Calculated properties

Task: estimate the r2SCAN result for interstitial Si in zinc-blende InP (F-43m) (in the lowest form on its migration path) (remark: a rival form or path lies close; this method missed its lab check).
Answer: relaxation volume of the defect with charge +2, electron chemical potential at the VBM 21.7 Å^3 and Ω$_{rel}$ for q = +2 with E$_F$ at the conduction-band minimum 49.1 Å^3

Task: estimate the r2SCAN result for bismuth substituting for zirconium in monoclinic zirconia (in its lowest form at each charge) (remark: not checked against measurements).
Answer: relaxation volume of the defect with charge -1, electron chemical potential at the VBM 12.0 Å^3, Ω$_{rel}$ for q = -1 with E$_F$ at the conduction-band minimum 11.9 Å^3, sensitivity of the defect formation energy to biaxial tensile strain in the (001) plane, charge state -1, electron chemical potential at the VBM -206 meV/% and linear coefficient of E$_f$(ε) for uniaxial stress in the [100] direction, ε > 0 in tension, charge state -1, ε$_F$ at the VBM -93 meV/%